We ran LAK on r2SCAN geometries on a Ga atom (bonded to 4 O; 2.81 Å from the defect) at an O vacancy holding one H (charge -1; as H on metal; the missing O was bonded to 2 Ga and 1 Zn; nearest metals In at 2.0 Å, In at 2.1 Å, In at 2.4 Å, Ga at 2.8 Å and Ga at 3.5 Å) in amorphous InGaZnO4 (remark: such values missed their lab check; a learned potential made the glass; it may ionize in a larger cell; metals trap two of the electrons, and in HSE06 such forms are almost never as stable as charge +1) and found that its quadrupole interaction constant C_Q of the ⁷¹Ga nucleus is 23.6 MHz.